DFT results

| Formula | Method | Remark | Result | measured |
|---|---|---|---|---|
| Al(110) deposited on KTaO3(110), fit 2 | r2SCAN+rVV10 with HSE06 band edges | this method failed a lab check: a barrier's change between two metals on one substrate | ΦBn -0.177 eV; ΦBp 3.61 eV | - |
| Er(10-10) deposited on CdCl2(0001), fit 2 | r2SCAN+rVV10 with HSE06 band edges | this method failed a lab check: a barrier's change between two metals on one substrate; 4f levels left out | ΦBn 0.658 eV; ΦBp 4.20 eV | - |
| WN(10-10) deposited on tetragonal GeO2(100) | r2SCAN+rVV10 with HSE06 band edges | this method failed a lab check: a barrier's change between two metals on one substrate | ΦBn 0.0322 eV; ΦBp 3.72 eV | - |
| Ta(100) deposited on cubic ZnS(100), fit 2 | r2SCAN+rVV10 with HSE06 band edges | this method failed a lab check: a barrier's change between two metals on one substrate | ΦBn 1.60 eV; ΦBp 1.80 eV | Ta on ZnS: Schottky barrier for electrons = 1.1 eV (300 K, n-type, highest reported value) |
| ZnSe(001) covered by PtSi | r2SCAN with HSE06 band edges | this method failed a lab check: a barrier's change between two contacts on one III–V crystal; this method failed a lab check: a barrier's change between two nitrides or other such compounds on Si or Ge | ΦBn 1.15 eV; ΦBp 1.14 eV | - |
| Sb2Te3 monolayer in contact with Mo(111) | r2SCAN+rVV10 with HSE06 band edges | the sheet didn't stay whole; this method failed a lab check: a barrier's change between two contacts, against spectra | ΦBn -0.556 eV; ΦBp 1.29 eV | - |
| cubic TaN(100) deposited on LiO(10-12) | r2SCAN+rVV10 with HSE06 band edges | this method failed a lab check: a barrier's change between two metals on one substrate | ΦBn 2.69 eV; ΦBp 1.67 eV | - |
| Ta2N(10-10) deposited on ZnSiN2(010) | r2SCAN+rVV10 with HSE06 band edges | this method failed a lab check: a barrier's change between two metals on one substrate | ΦBn 2.42 eV; ΦBp 2.46 eV | - |
| Pnma PtGe(001) on P63/m Si3N4(10-10) | r2SCAN+rVV10 with HSE06 band edges | this method failed a lab check: a barrier's change between two metals on one substrate | ΦBn 3.98 eV; ΦBp 1.81 eV | - |
| Fm-3m Au(111) on Fm-3m RbBr(100) | r2SCAN+rVV10 with HSE06 band edges | this method failed a lab check: a barrier's change between two metals on one substrate | ΦBn 2.99 eV; ΦBp 2.37 eV | - |
| Cu3Al(001) deposited on MgCl2(0001) | r2SCAN+rVV10 with HSE06 band edges | this method failed a lab check: a barrier's change between two metals on one substrate | ΦBn 2.25 eV; ΦBp 4.75 eV | - |
| Au(100) deposited on LaOS(201) | r2SCAN+rVV10 with HSE06 band edges | this method failed a lab check: a barrier's change between two metals on one substrate | ΦBn 1.49 eV; ΦBp 1.02 eV | - |
| Cu(100) deposited on NaCl(100) | r2SCAN+rVV10 with HSE06 band edges | this method failed a lab check: a barrier's change between two metals on one substrate | ΦBn 2.40 eV; ΦBp 4.28 eV | - |
| 4H-SiC–Sc0.8Al0.2O1.5 interface | r2SCAN with hybrid band edges | a learned potential made the glass; this method failed a lab check: barrier for electrons | conduction-edge offset (Sc0.8Al0.2O1.5 relative to 4H-SiC) 0.777 eV | - |
| Cd(10-10) deposited on BAs(110) | r2SCAN+rVV10 with HSE06 band edges | this method failed a lab check: a barrier's change between two metals on one substrate | ΦBn 1.44 eV; ΦBp 0.314 eV | - |
| Cu(100) deposited on LiF(100) | r2SCAN+rVV10 with HSE06 band edges | this method failed a lab check: a barrier's change between two metals on one substrate | ΦBn 6.14 eV; ΦBp 5.71 eV | - |
| Co2FeAl(110) deposited on SiC2N4(110) | r2SCAN+rVV10 with HSE06 band edges | this method failed a lab check: a barrier's change between two metals on one substrate | ΦBn 2.53 eV; ΦBp 3.03 eV | - |
| BaPd(010) deposited on HfPdSn(100) | r2SCAN+rVV10 with HSE06 band edges | this method failed a lab check: a barrier's change between two metals on one substrate | ΦBn 0.115 eV; ΦBp 0.466 eV | - |
| Cu(111) deposited on HgF2(111) | r2SCAN+rVV10 with HSE06 band edges | this method failed a lab check: a barrier's change between two metals on one substrate | ΦBn 0.0660 eV; ΦBp 2.42 eV | - |
| P21/c Pd7Se2(10-1) on P42/mnm MgSb2O6(001) | r2SCAN+rVV10 with HSE06 band edges | this method failed a lab check: a barrier's change between two metals on one substrate | ΦBn 1.09 eV; ΦBp 2.18 eV | - |
| BaO-terminated BaZrO3(001)/NiAl(110) interface | r2SCAN+rVV10 with HSE06 band edges | - | ΦBn 1.60 eV | - |
| Au(111) deposited on CaF2(111) | r2SCAN+rVV10 with HSE06 band edges | this method failed a lab check: a barrier's change between two metals on one substrate | ΦBn 4.57 eV; ΦBp 4.92 eV | - |
| Mg(0001) on MgF2(101) (rutile structure) | r2SCAN+rVV10 with HSE06 band edges | - | ΦBn 2.09 eV | - |
| P-6m2 MoC(10-10) on P42/mnm SnO2(110) | r2SCAN+rVV10 with HSE06 band edges | this method failed a lab check: a barrier's change between two metals on one substrate | ΦBn -0.0974 eV; ΦBp 2.95 eV | - |